Simulation summary

Experimentally, unstrained WO3 (P21/c) has an electron mass of 0.9 m_e (298 K, approximate value). DFT-PBEsol gives monoclinic WO3 in P21/c (+1% uniaxial strain along [010]) an average electron effective mass of 0.35 m0.
In experiments on unstrained Fe2InO4 ((1,1)-type, R-3m), a = 3.337 Å. DFT-PBEsol predicts that Fe2InO4 (iron indium oxide) in R-3m, rhombohedral (-1.5% biaxial strain parallel to (0001)) has a lattice constant a of 3.317 Å, a c-axis lattice parameter of 25.69 Å, a ρ_calc of 5.911 g/cm³, an avg. NN distance rNN of 1.983 Å, a minimum distance from Fe to its nearest neighbors of 1.926 Å and a distance from iron to the furthest atom in its first coordination sphere of 2.234 Å.
PBE+D3(BJ) predicts that NbMo3S8 in Pmm2 has a volume per atom of 17.5 A^3/atom.
DFT-r2SCAN predicts that ordered Ta0.5Nb0.5Si in R-3m, rhombohedral has a ρ_calc of 8.099 g/cm³, an avg. NN distance rNN of 2.565 Å, a lattice constant a of 3.632 Å, a c-axis lattice parameter of 17.77 Å and a mean Nb-site bond distance (CN = 6) of 2.571 Å.
SCAN gives ordered Sn0.5Si0.5O2 in Cmmm, orthorhombic (+2% biaxial strain parallel to (001)) an average electron effective mass of 0.28 m0.
DFT-PBE gives Sr2MgIrO6 in Fm-3m (+2% biaxial strain in the (111) plane, other dimensions held) a mean density of states in a window of roughly ±0.2 eV centred on EF of 0.716 states/eV per atom, an E_strain of 8.631 meV atom⁻¹ and a mean biaxial stress (tension positive) of 5.532 GPa.
DFT-PBEsol predicts that ordered In1.5Ga0.5O3 in R3, rhombohedral (+2% biaxial strain parallel to (0001)) has a lattice constant a of 5.500 Å, a c-axis lattice parameter of 13.96 Å, a ρ_calc of 6.950 g/cm³, an avg. NN distance rNN of 2.069 Å, a minimum distance from O to its nearest neighbors of 1.993 Å and a distance from oxygen to the furthest atom in its first coordination sphere of 2.295 Å.
When ScAs (Fm-3m) is measured, a = 5.487 Å (NaCl type). DFT-PBEsol predicts that NaCl-type ScAs has a ρ_calc of 5.011 g/cm³, an avg. NN distance rNN of 2.708 Å, a lattice constant a of 5.416 Å and a mean Sc-site bond distance (CN = 6) of 2.708 Å.